At the r2SCAN meta-GGA level, Na2MgCdF6 [R3] shows a computed smallest valence-to-conduction band gap at the same k-point of 4.998 eV.
At the HSE06 hybrid DFT level, Cr₅NiS₈ (chromium nickel sulfide) [P2/m] (remark: doubtful) shows a computed E_gap of 0.00 eV.
At the DFT (PBEsol) level, CdSiP2 [I-42d] (-0.8% uniaxial strain along [110]) shows a mean atomic volume of 20.8 Å^3/atom.
According to r2SCAN meta-GGA, cubic perovskite potassium niobate has a median energy of optical transitions of 5.515 eV.
According to MS1, HfZrS₃ (hafnium zirconium sulfide) [C2/m] (uniaxial strain ∥ [100]: +2.4%) has a computed E_gap of 0.00 eV.
At the HSE12s level, AgZn₅ intermetallic [Cmmm] shows a mean atomic volume of 15.6 Å^3/atom.
According to PET-OMAD-S (machine-learned potential), Ba₄Al intermetallic [I4/m] has a lowest zone-center optical phonon frequency (negative if imaginary) of 48.39 1/cm.
At the HSE06 hybrid DFT level, Ba₂Pb₄HfO₈ (barium lead hafnium oxide) [I4/mmm] (at 9 GPa) shows a volumetric change of -7.937 %.